Simulation summary

amorphous multicomponent oxide with In, Ga and Zn cations in a mole ratio of 1:4:1, H atom (of a hydroxyl; nearest O at 0.999 and 1.68 Å; its O has Ga at 1.93 Å (which has 5 O), Zn at 1.99 Å (3 O), In at 2.45 Å (5 O)) at interstitial H (charge -1; as a hydroxyl; nearest metals Ga at 2.4 Å, Zn at 2.5 Å, Ga at 2.8 Å, In at 2.8 Å and Zn at 3.0 Å); LAK on r²SCAN geometries (remark: such values missed their lab check, which had only other elements; a learned potential made the glass; metals trap two of the electrons, and in HSE06 such forms are almost never as stable as charge +1); nuclear quadrupole coupling constant C_Q of ²H: 0.195 MHz; η_Q: 0.07
In-Zn-O in the amorphous phase (In:Zn at. ratio 5:1), H atom (neighbours Zn at 1.63 Å (which has 3 O), In at 1.91 Å (5 O); nearest O at 2.74 and 2.79 Å) at an O vacancy holding two H (charge +2; as one H on metal and a hydroxyl; the missing O was bonded to 2 In and 1 Zn; nearest metals Zn at 1.9 Å, In at 2.3 Å, In at 2.5 Å, Zn at 2.7 Å and In at 3.4 Å); HSE06 on r²SCAN geometries (remark: such values missed their lab check, which had only other elements; a learned potential made the glass); nuclear quadrupole coupling constant C_Q of ²H: 0.069 MHz; η_Q: 0.33
amorphous In-Ga oxide (In:Ga = 1:1), H atom (of a hydroxyl; nearest O at 1.002 and 1.54 Å; its O has Ga at 1.94 Å (which has 6 O), In at 2.09 Å (4 O)) at interstitial H (charge -1; as a hydroxyl; nearest metals Ga at 2.3 Å, In at 2.6 Å, In at 2.7 Å, Ga at 2.7 Å and Ga at 2.7 Å); HSE06 on r²SCAN geometries (remark: such values missed their lab check, which had only other elements; a learned potential made the glass; metals trap two of the electrons, and in HSE06 such forms are almost never as stable as charge +1; includes a lasting rearrangement of the glass); nuclear quadrupole coupling constant C_Q of ²H: 0.182 MHz; η_Q: 0.16
Ga-Zn-O in the amorphous phase (Ga:Zn at. ratio 2:1), H atom (neighbours Ga at 1.55 Å (which has 3 O); nearest O at 2.54 and 2.67 Å) at interstitial H (charge -1; as H on metal; nearest metals Ga at 1.5 Å, Zn at 2.4 Å, Ga at 2.5 Å, Ga at 2.9 Å and Ga at 3.3 Å); HSE06 on r²SCAN geometries (remark: such values missed their lab check, which had only other elements; a learned potential made the glass; usually not the lowest form at this charge); nuclear quadrupole coupling constant C_Q of ²H: 0.079 MHz; η_Q: 0.03
amorphous multicomponent oxide with In, Ga and Zn cations in a mole ratio of 3:2:1, H atom (neighbours Ga at 1.71 Å (which has 4 O), In at 1.95 Å (5 O); nearest O at 2.44 and 2.73 Å; H at 2.10 Å) at an O vacancy holding two H (charge 0; as two H on metals; the missing O was bonded to 1 In and 2 Ga; nearest metals Ga at 2.1 Å, In at 2.1 Å, Ga at 2.4 Å, Ga at 3.2 Å and In at 3.7 Å); r²SCAN (remark: such values missed their lab check, which had only other elements; a learned potential made the glass); nuclear quadrupole coupling constant C_Q of ²H: 0.058 MHz; η_Q: 0.34
amorphous Ga-Zn oxide (Ga:Zn = 1:1), H atom (of a hydroxyl; nearest O at 0.982 and 1.96 Å; its O has Ga at 1.89 Å (which has 4 O), Ga at 1.92 Å (4 O)) at interstitial H (charge +1; as a hydroxyl; nearest metals Ga at 2.4 Å, Ga at 2.5 Å, Ga at 2.6 Å, Zn at 2.9 Å and Zn at 3.1 Å); LAK on r²SCAN geometries (remark: such values missed their lab check, which had only other elements; a learned potential made the glass; includes a lasting rearrangement of the glass); nuclear quadrupole coupling constant C_Q of ²H: 0.241 MHz; η_Q: 0.09
amorphous multicomponent oxide with In, Ga and Zn cations in a mole ratio of 2:3:1, H atom (neighbours Zn at 1.74 Å (which has 4 O), Zn at 1.96 Å (5 O), In at 2.44 Å (5 O); nearest O at 2.65 and 2.75 Å) at interstitial H (charge -1; as H on metal; nearest metals Zn at 1.7 Å, Zn at 2.0 Å, In at 2.4 Å, In at 2.8 Å and Ga at 3.6 Å); HSE06 on r²SCAN geometries (remark: such values missed their lab check, which had only other elements; a learned potential made the glass; usually not the lowest form at this charge; includes a lasting rearrangement of the glass); nuclear quadrupole coupling constant C_Q of ²H: 0.038 MHz; η_Q: 0.49
amorphous multicomponent oxide with In, Ga and Zn cations in a mole ratio of 1:3:2, H atom (neighbours Ga at 1.56 Å (which has 3 O), Zn at 1.96 Å (4 O), Zn at 2.07 Å (5 O); nearest O at 2.53 and 2.56 Å) at an O vacancy holding two H (charge +2; as one H on metal and a hydroxyl; the missing O was bonded to 2 Ga and 2 Zn; nearest metals Zn at 1.5 Å, Ga at 1.9 Å, Zn at 2.2 Å, Ga at 2.3 Å and Ga at 3.3 Å); HSE06 on r²SCAN geometries (remark: such values missed their lab check, which had only other elements; a learned potential made the glass); nuclear quadrupole coupling constant C_Q of ²H: 0.081 MHz; η_Q: 0.32
In-Zn-O in the amorphous phase (In:Zn at. ratio 1:1), H atom (of a hydroxyl; nearest O at 0.987 and 1.90 Å; its O has Zn at 2.07 Å (which has 4 O), Zn at 2.07 Å (4 O), Zn at 2.07 Å (4 O)) at interstitial H (charge +1; as a hydroxyl; nearest metals Zn at 2.3 Å, Zn at 2.3 Å, Zn at 2.6 Å, Zn at 2.9 Å and In at 3.0 Å); r²SCAN (remark: such values missed their lab check, which had only other elements; a learned potential made the glass); nuclear quadrupole coupling constant C_Q of ²H: 0.230 MHz; η_Q: 0.08
In-Zn-O in the amorphous phase (In:Zn at. ratio 2:1), H atom (of a hydroxyl; nearest O at 0.967 and 2.71 Å; its O has Zn at 2.02 Å (which has 4 O), Zn at 2.09 Å (4 O), In at 2.33 Å (6 O)) at interstitial H (charge +1; as a hydroxyl; nearest metals Zn at 2.4 Å, Zn at 2.5 Å, Zn at 2.5 Å, In at 2.8 Å and Zn at 2.9 Å); r²SCAN (remark: such values missed their lab check, which had only other elements; a learned potential made the glass); nuclear quadrupole coupling constant C_Q of ²H: 0.303 MHz; η_Q: 0.01
amorphous multicomponent oxide with In, Ga and Zn cations in a mole ratio of 2:1:3, H atom (of a hydroxyl; nearest O at 1.013 and 1.49 Å; its O has Zn at 1.98 Å (which has 4 O), In at 2.17 Å (6 O), Zn at 2.19 Å (5 O)) at interstitial H (charge +1; as a hydroxyl; nearest metals Zn at 2.4 Å, Zn at 2.5 Å, In at 2.5 Å, Ga at 2.7 Å and In at 2.7 Å); r²SCAN (remark: such values missed their lab check, which had only other elements; a learned potential made the glass; includes a lasting rearrangement of the glass); nuclear quadrupole coupling constant C_Q of ²H: 0.157 MHz; η_Q: 0.13
amorphous multicomponent oxide with In, Ga and Zn cations in a mole ratio of 2:1:2, H atom (neighbours In at 1.81 Å (which has 5 O), In at 1.94 Å (4 O); nearest O at 2.63 and 2.68 Å) at an O vacancy holding one H (charge +1; as H on metal; the missing O was bonded to 2 In and 1 Ga; nearest metals In at 2.0 Å, Ga at 2.0 Å, In at 2.1 Å, Ga at 3.2 Å and Zn at 3.6 Å); LAK on r²SCAN geometries (remark: such values missed their lab check, which had only other elements; a learned potential made the glass; includes a lasting rearrangement of the glass); nuclear quadrupole coupling constant C_Q of ²H: 0.082 MHz; η_Q: 0.02
amorphous In-Ga-Zn oxide (In:Ga:Zn = 4:2:3), H atom (neighbours Zn at 1.58 Å (which has 3 O), In at 2.01 Å (5 O); nearest O at 2.60 and 2.69 Å) at interstitial H (charge -1; as H on metal; nearest metals Zn at 1.6 Å, In at 2.0 Å, Zn at 2.7 Å, Zn at 2.8 Å and Zn at 3.1 Å); r²SCAN (remark: such values missed their lab check, which had only other elements; a learned potential made the glass; usually not the lowest form at this charge; includes a lasting rearrangement of the glass); nuclear quadrupole coupling constant C_Q of ²H: 0.068 MHz; η_Q: 0.34
amorphous In-Ga oxide (In:Ga = 2:1), H atom (of a hydroxyl; nearest O at 0.982 and 1.83 Å; its O has In at 2.10 Å (which has 6 O), In at 2.12 Å (6 O)) at interstitial H (charge +1; as a hydroxyl; nearest metals In at 2.5 Å, In at 2.5 Å, In at 2.6 Å, In at 2.9 Å and Ga at 3.0 Å); r²SCAN (remark: such values missed their lab check, which had only other elements; a learned potential made the glass); nuclear quadrupole coupling constant C_Q of ²H: 0.237 MHz; η_Q: 0.07
amorphous multicomponent oxide with In, Ga and Zn cations in a mole ratio of 1:1:4, H atom (neighbours Zn at 1.63 Å (which has 3 O), Zn at 1.67 Å (3 O); nearest O at 2.41 and 2.85 Å) at an O vacancy with one H 3.4 Å away (charge -1; as H on metal; the missing O was bonded to 1 Ga and 2 Zn; the metals nearest to the vacant site are Zn at 1.6 Å, Zn at 1.7 Å, Zn at 2.1 Å, Zn at 2.2 Å and Zn at 3.3 Å); r²SCAN (remark: such values missed their lab check, which had only other elements; a learned potential made the glass; it may ionize in a larger cell; metals trap two of the electrons, and in HSE06 such forms are almost never as stable as charge +1; includes a lasting rearrangement of the glass); nuclear quadrupole coupling constant C_Q of ²H: 0.079 MHz; η_Q: 0.20
Ga2O3 (amorphous), H atom (neighbours Ga at 1.77 Å (which has 4 O), Ga at 1.77 Å (4 O); nearest O at 2.48 and 2.53 Å) at an O vacancy holding two H (charge +2; as one H on metal and a hydroxyl; the missing O was bonded to 3 Ga; nearest metals Ga at 1.8 Å, Ga at 1.8 Å, Ga at 2.3 Å, Ga at 2.9 Å and Ga at 3.3 Å); HSE06 on r²SCAN geometries (remark: such values missed their lab check, which had only other elements; a learned potential made the glass); nuclear quadrupole coupling constant C_Q of ²H: 0.067 MHz; η_Q: 0.38
amorphous In-Ga oxide (In:Ga = 3:1), H atom (neighbours In at 1.86 Å (which has 5 O), In at 1.89 Å (5 O); nearest O at 2.26 and 2.58 Å) at an O vacancy with one H 3.2 Å away (charge -1; as H on metal; the missing O was bonded to 4 In; the metals nearest to the vacant site are In at 1.8 Å, In at 1.8 Å, In at 2.4 Å, In at 3.8 Å and In at 3.8 Å); r²SCAN (remark: such values missed their lab check, which had only other elements; a learned potential made the glass; metals trap two of the electrons, and in HSE06 such forms are almost never as stable as charge +1); nuclear quadrupole coupling constant C_Q of ²H: 0.048 MHz; η_Q: 0.41
amorphous In-Ga-Zn oxide (In:Ga:Zn = 1:1:2), H atom (neighbours Zn at 1.70 Å (which has 3 O), Zn at 1.75 Å (4 O); nearest O at 2.58 and 2.83 Å) at an O vacancy with one H 4.8 Å away (charge -1; as H on metal; the missing O was bonded to 1 In and 2 Zn; the metals nearest to the vacant site are In at 1.4 Å, Zn at 2.0 Å, Zn at 2.5 Å, Zn at 3.1 Å and Zn at 3.3 Å); LAK on r²SCAN geometries (remark: such values missed their lab check, which had only other elements; a learned potential made the glass; metals trap two of the electrons, and in HSE06 such forms are almost never as stable as charge +1); nuclear quadrupole coupling constant C_Q of ²H: -0.037 MHz; η_Q: 0.71